Calculated properties

harmonic transition-state theory on optB88-vdW//rev-vdW-DF2 predicts that *CHNH → *CNH + *H on NiAl(100) (Al-terminated) (remark: the same calculation in rev-vdW-DF2 missed its lab check on barriers) has a log10 of the forward rate constant in s⁻¹ at 200 °C of -4.5, a log10 of the forward rate constant in s⁻¹ at 300 °C of -1.3, a log10 of the forward rate constant in s⁻¹ at 400 °C of 0.9 and a log10 of the backward rate constant in site⁻¹ s⁻¹ at 300 °C and unit coverages of 1.9.

rev-vdW-DF2 predicts that cyclohexa-1,3-diene on Ru(0001) pre-covered with PF3 at 2.9 per nm² (1.02 nm² cell, chd: 1,3-cyclohexadiene) has a net Bader charge of the adsorbate of -0.15 e, an adsorbate-induced work function change of -0.72 eV and a highest-frequency harmonic mode of the adsorbate of 3096 cm-1.

r2SCAN on r2SCAN+rVV10 geometries gives a surface Ta atom (bonded to H and 10 Ta, and to 2 B of the adsorbate; level with the adsorbate-free surface's top heavy atom; one of 2 alike) beside reacted B2H6 (split into 2 × BH2 (on Ta) and 2 × H (on Ta)) on bare Ta(110) (coverage 0.81 per nm²) (remark: other products may be lower) a ground-state Bader charge of Ta of 0.44 e and a final-state Bader charge of Ta, including the core-hole charge of -0.31 e.

r2SCAN+rVV10 predicts that a wurtzite Al0.67Sc0.33N(0001) thin-film capacitor with its top and bottom Mo(110) electrodes shorted together (8 cation planes thick, ordered alloy with zigzag chains of the rarer cation, bcc Mo strained to fit the film, abrupt single-domain model, with Ta in place of the metal of the electrode's first plane at its top interface, polarized away from the top interface) (remark: not checked against measurements) has a film-center-to-bulk ratio of out-of-plane polarization of 104 %.

DFT (r2SCAN) predicts that Ge on Si's site next to Te on Si's site in diamond cubic Si [Fd-3m] (net spin 1 μB at charge +1 and 0 μB at charge 0) (remark: depends on the cell's size; such values missed their lab check) has a photoluminescence linewidth at 0 K for recombination of a conduction-band electron with the defect in charge state +1 of 0.04 eV and an emission FWHM at 0 K for hole capture in charge state 0 of 0.04 eV.

HSE06-D3(BJ)//r2SCAN+rVV10 gives the reaction NH3 → NH2* + H* (dissociative adsorption) on bare anatase TiO2(101) (1.16 nm² cell) (remark: not checked against measurements) a pre-reaction adsorption energy (negative = energetically favorable) of -1.26 eV, an E(product) − E(separated reactants) of 0.01 eV and a reaction energy from the separated reactants to the product, at the best site found of -0.12 eV.

DD-PBE0 on HSE06 geometries predicts that Mg on Si's site next to interstitial Li in α-quartz SiO2 [P3221] (charge +1, spin 1, about C2 symmetry, nucleus: Si with 4 O at 1.60 to 1.63 Å, 3.69 Å from the atom with the most spin, mean of 2 alike) (remark: the ground state is unsure) has a ∫(ρ↑ − ρ↓) dV over the atom's Voronoi cell of 0.000 electrons.

rev-vdW-DF2 gives the band of the C-H stretch of CH3 bonded to N (the lower in wavenumber of 2 such; 2 modes per cell) at the reacting site after the step SiMe3* → SiMe2* + Me* (earlier: SiMe3(NMe2) dissociates at its bond to NMe2) on adsorbate-free Ir(111) (cell covering 1.0 square nanometres) (remark: such values missed their lab check in r2SCAN+rVV10; the product may have lower forms) an ω_harm (intensity-weighted mean) of 2770 cm-1.

hybrid DFT (HSE06) gives Cr adatom on free-standing monolayer phosphorene (remark: the same atoms are lower as another defect; such sites, shapes and spins missed their lab check) an overall spin moment when the charge is +1 of 5 Bohr magnetons, a Cr–P bond length to the nearest neighbor (q = +1) of 2.46 Å, a Cr height above the top atomic layer in charge state +1 of 1.42 Å, a net Bader charge of Cr in the +1 charge state of 0.81 e, a Cr–P bond length to the nearest neighbor (q = 0) of 2.48 Å and a Cr height above the top atomic layer in charge state 0 of 1.53 Å.

rev-vdW-DF2//r2SCAN+rVV10 predicts that β-Si3N4(10-10) with 4.5 NH2 and 4.5 NH per nm², after replacing 3.0 NH2 per nm² by Br (1.32 nm² cell) has a vacuum level shift relative to the unmodified surface, referenced to the electrostatic potential deep in the slab of 1.07 eV.

rev-vdW-DF2 on r2SCAN+rVV10 geometries predicts that the reaction Al-O + HF → Al-F + H-O of one molecule with one Al-O bond in amorphous LaAlO3 (at one 1.76 Å bond picked for a low product, with the attacked Al bonded to 4 O, and the leaving O to 2 Al and 1 La at angles of 95° and 121° to the bond) (remark: the same calculation in r2SCAN+rVV10 missed its lab check on reaction energies; a learned potential made the glass; other bonds change too; the search is unsure in glasses with a metal; the molecule falls apart with no barrier; the attacked bond doesn't fully break) has an energy of the product minus that of the free molecule plus the empty glass of -1.78 eV.

PBE0-D3(BJ)/SMD//B3LYP-D4 predicts that NH2O⁻-induced splitting of Si(OH)3-GeH3 (SiGe model cluster) at its Si–Ge bond under aqueous conditions (3 additional explicit H₂O, etchant at 1 mol L⁻¹, associative reaction path) (remark: this method missed its lab check; ωB97M-V's barriers for Ge and SiGe are far above those from measured etch rates) has an activation free energy at 25 °C (largest rise from the reactants or any earlier minimum) of 47.3 kJ/mol and a log10 of the pseudo-first-order Eyring rate constant per bond in s⁻¹ at 25 °C and 1 mol/L etchant of 4.5.